Na2BiInS4 in P2/m was studied in r2SCAN meta-GGA, where its electron effective mass me* along the b direction equals 0.26 m₀, its effective electron mass at 4° to the a direction equals 0.31 m₀ and its electron effective mass along a direction 4° from the reciprocal axis c* equals 0.36 m₀.
KSO2Cl in P2_1 was studied in r2SCAN meta-GGA, where its electron mass 4° off the c-axis equals 4.6 m₀, its electron effective mass me* along the b direction equals 5.8 m₀ and its electron effective mass m* along a direction tilted 4° from the reciprocal axis a* equals 24 m₀.